First-principles data

r²SCAN+rVV10 gives PrInO3 (Pnma) a formation energy of -2.8 eV/atom.

r²SCAN predicts that Li4ZnN2 (lithium zinc nitride) (No. 71) has a bulk modulus of 50 GPa.